| Compound | Case | Method | Remark | Result |
|---|---|---|---|---|
| gaseous phenol | C atom (bonded to H and 2 C; the 3rd highest in binding energy of 3 such), isolated molecule | r2SCAN+rVV10 | - | d(C–H) 1.08 Å; d_C-C 1.39 Å |
| ZnO (P63mc) with Hf on 2.78% of the Zn sites (1.2×10²¹ cm⁻³) | periodic array of neutral dopants, at the undoped r2SCAN lattice | DFT-r2SCAN | not checked against measurements | change in the Fermi level's height above the CBM on including SOC (rigid bands of the undoped host filled with as many electrons) 0.000 eV |
| hydrogen-terminated silicon (100)-(2×1) with singly capped dimer atoms and 0.8 × 10¹⁴ cm⁻² of chlorine in place of hydrogen | recoil ejection of Cl from the surface, kick along the outward normal to the Cl atom, which has 1 Cl-Si bond to the surface and is outermost, 1.18 nm² cell at 0 K | PBEsol on r2SCAN geometries | the same calculation in r2SCAN missed its lab check on differences between elements' cohesive energies | energy cost of removing a neutral chlorine atom with all atomic positions fixed 4.41 eV |
| the aqueous cleavage of the Si-O bond of Si(OSi(OH)3)2F-OSi(OH)3 (a cluster model of SiO2) by HF with H3O⁺ | 3 further explicit waters, etchant at 1 mol/L, its parts already together, associative path | LC-ωPBE-D3(BJ)/SMD//B3LYP-D4 | this method missed its lab check | maximum Gibbs energy rise from the reactants or any minimum to a later transition state at 25 °C 71.6 kJ/mol; log10 of the pseudo-first-order Eyring rate constant per bond in s⁻¹ at 25 °C and 1 mol/L preassociated etchant 0.2 |
| free pair of neutral fluorine and manganese atoms | lowest electronic state found, relative to the separate atoms | scalar-relativistic ωB97M-V | not checked against measurements | interaction potential at an internuclear distance of 0.125 Å 10964.1 eV; interaction potential at an internuclear distance of 0.15 Å 7950.6 eV; interaction potential at an internuclear distance of 0.2 Å 4527.7 eV; interaction potential at an internuclear distance of 0.25 Å 2806.9 eV; interaction potential at an internuclear distance of 0.3 Å 1869.4 eV; interaction potential at an internuclear distance of 0.35 Å 1310.9 eV |
| Cu(111) (clean surface) | Cl atom (in ClMoO2; bonded to Mo) of the adsorbed product of the step MoO2Cl2 → MoO2Cl* + Cl*, coverage 1.14 per nm² | PBEsol ΔSCF on r2SCAN+rVV10 geometries | its lab check passed, but had no case like this; the product may have lower forms | Cl 2p3/2 BE (vs. EF, one-point calibration to experiment) 198.53 eV |
| α-cristobalite SiO2(101) with a surface fluorine density of 4.9 nm⁻² | etch step (*O)3SiF + H2O(g) → (*O)2SiF(OH) + *OH (H2O breaking the Si-O back bond), 1.63 nm² cell | r2SCAN+rVV10 | - | zero-point energy term ΔZPE in the reaction barrier from the adsorbed state -0.06 eV; ΔE_ZPE of the transition state vs. separated reactants 0.00 eV; ZPE correction to the reactant adsorption energy 0.06 eV; change in zero-point energy from the separated reactants to the product 0.10 eV |
| clean surface of InGaZnO4 in the amorphous phase | O atom (bonded to H and C; donating an H bond to O) of intact adsorbed acetic acid, coverage 0.86 per nm² | r2SCAN ΔSCF on r2SCAN+rVV10 geometries | not checked against measurements; one small patch, and a learned potential made the glass; at best metastable, as a reacted form is lower | binding-energy shift ΔEb of the O 1s photoemission peak, taking O attached to both H and C in gas-phase AcOH as zero -1.50 eV; initial-state part of the O 1s shift (relative to O bonded to H and C in gaseous AcOH) 0.30 eV; final-state (screening) part of the O 1s shift (relative to O bonded to H and C in gaseous AcOH) -1.80 eV |
| CO2 adsorbed on the Mo (321) facet | - | rev-vdW-DF2 | - | nearest surface Mo distance from adsorbate O 2.24 Å; nearest surface Mo distance from adsorbate C 2.08 Å; maximum O-C bond length within the adsorbate 1.34 Å |
| amorphous In-Ga-Zn-O (In:Ga:Zn = 2:1:3) | Ga atom (bonded to 4 O; 3.70 Å from the defect) at interstitial H (charge +1; as a hydroxyl; nearest metals Zn at 2.3 Å, Zn at 2.4 Å, Ga at 2.5 Å, In at 2.9 Å and In at 2.9 Å) | HSE06 on r2SCAN geometries | such values missed their lab check; a learned potential made the glass | ⁷¹Ga quadrupole coupling C_Q (eQV_zz/h) 21.0 MHz |
| La_Hf defect at the head-to-tail 90° (011) domain wall in Pca21 Hf0.5Zr0.5O2 | a twin that exchanges b and c, by the operation (a,c,b), cations ordered in planes that alternate along a, charge -1, defect at (0, 0, 0) of the non-polar parent's cell, one defect per 75 Å² of wall | r2SCAN+rVV10 | not checked against measurements; the periodic cell distorts the wall's potential step; the wall slides freely from some places; uncorrected for its images' field, which can attract the wall | domain-wall binding energy of the defect (positive = bound) 0.180 eV |
| β-Si3N4(0001) with 6.0 OH and 6.0 NH per nm², carrying the product of O-H* + Ru(EtCp)2 → O-Ru(EtCp)* + EtCpH | reaction Ru(EtCp)* + H2 → RuH(EtCp)* + H* (with that H on an atom that held the fragment), 1.50 nm² cell | ωB97M-V//r2SCAN+rVV10 | not checked against measurements; the slab has a lower form | apparent barrier (transition state vs. separated reactants) 0.61 eV; reaction energy with the products still adsorbed, referenced to the separated reactants -0.10 eV |
| gaseous NH2Br | name: bromoamine | CCSD(T)//ωB97X-D3(BJ) | - | first vertical ionization energy 10.01 eV |
| bare bixbyite In2O3(111) | reaction In* + 3 Htfac(g) → In vacancy holding 3 H + In(tfac)3(g) (tfac = trifluoroacetylacetonate) at a top In atom (originally bonded to 5 O), 1.78 nm² cell | r2SCAN+rVV10 | this method missed its lab check on which materials etch | ΔE_rxn per atom removed (overall reaction) -1.27 eV |
| MnP-type NiSi (2 -3 5)/(-1 0 -1) asymmetric 104° grain boundary doped with interstitial carbon | site ranked 2 of 147 from the most stable by a learned potential, 0.79 solute atoms per nm² | DFT-PBEsol | not checked against measurements; may depend on the cell's size | segregation energy with the solute's ground-state site in bulk NiSi taken as zero (negative when bound) -1.55 eV |
| OH-terminated 4H-SiC(0001) (one OH per surface Si atom) | reaction O-H* + MoO2Cl2 → O-MoO2Cl* + HCl, 0.98 nm² cell | ωB97M-V//r2SCAN+rVV10 | not checked against measurements; on the hexagonally stacked one of this polytype's two terraces | reaction energy with the products still adsorbed, referenced to the separated reactants -0.74 eV; ΔE, separated reactants → separated products -0.39 eV; ΔE_des (gaseous product) 0.35 eV |
| an adatom of C on free-standing monolayer 2H-MoTe2 | - | dielectric-dependent range-separated hybrid r2SCAN | the same atoms are lower as another defect; such values missed their lab check | charge-state transition level (2+/+) referenced to the VBM 0.12 eV; charge-state transition level (2+/+) under the CBM 1.78 eV; Fermi-level position of the +2/+1 charge-state transition, with the vacuum level as zero -5.27 eV; charge-state transition level (+/0) referenced to the VBM 0.76 eV; charge-state transition level (+/0) under the CBM 1.15 eV; Fermi-level position of the +1/0 charge-state transition, with the vacuum level as zero -4.64 eV |
| loss of one H atom from adsorbed Hf(NH2)I to the Hf/N-terminated HfN(100) surface, leaving Hf(NH)I* and H* | - | optB88-vdW//rev-vdW-DF2 | this method puts whole depositions too far uphill; the program warned about an electronic state | reaction energy at infinite separation of the adsorbed species -0.46 eV |
| amorphous In-Ga-Zn-O (In:Ga:Zn = 3:1:1) | Ga atom (bonded to 4 O; 2.93 Å from the defect) at an O vacancy holding two H (charge +2; as one H on metal and a hydroxyl; the missing O was bonded to 2 In and 2 Zn; nearest metals In at 2.0 Å, Zn at 2.2 Å, In at 2.4 Å, Zn at 2.7 Å and Zn at 3.1 Å) | DFT-r2SCAN | such values missed their lab check; a learned potential made the glass | ⁷¹Ga quadrupole coupling C_Q (eQV_zz/h) 22.1 MHz; EFG asymmetry parameter η 0.80 |
| gaseous In(OH2) | name: aquaindium | ωB97X-D3(BJ) | - | net Hirshfeld charge on the In atom -0.12 e; Hirshfeld charge on the aqua ligand 0.12 e; Hirshfeld spin on In 0.97; Hirshfeld spin population on the aqua ligand 0.03 |
| clean RuAl(110) | O atom (in C6H15O3Si; bonded to C and Si, and to Ru of the surface) of reacted Si(OEt)4 (split into C6H15O3Si (on Al and Ru) and C2H5O (on Al and Ru)), coverage 1.00 per nm² | PBEsol ΔSCF on r2SCAN+rVV10 geometries | not checked against measurements; other products may be lower | core-level O 1s binding-energy shift (relative to O bonded to C and Si in gaseous Si(OEt)4, after adding the adsorbate-free surface's work function) -0.55 eV |
| TaBr/ε-TaN(10-11) (N-terminated surface) | - | RPBE//rev-vdW-DF2 | the same calculation in rev-vdW-DF2 missed its lab check | formation energy relative to Ta(s), HBr(g) and H2(g) -1.13 eV |
| substitution step from [TaOF3(OH)(H2O)]⁻ to [TaF4(OH)2]⁻ in water (HF consumed, H2O released) | - | ωB97M-V/SMD//B3LYP-D4 with 12 explicit outer waters | not checked against measurements, and ωB97M-V/SMD's mean absolute error on binding constants is 1.8 log units | decadic logarithm of Keq at 25 °C 4.2; ΔrG° at 25 °C -23.9 kJ/mol |
| bare W(110) | C atom (in C8H24N4Ta; bonded to 3 H and N, and to W of the surface) of reacted Ta(NMe2)5 (split into C8H24N4Ta (on W) and C2H6N (on W)), coverage 0.88 per nm² | PBEsol ΔSCF on r2SCAN+rVV10 geometries | its lab check passed, but had no case like this; other products may be lower | C 1s BE (vs. EF, one-point calibration to experiment) 285.38 eV |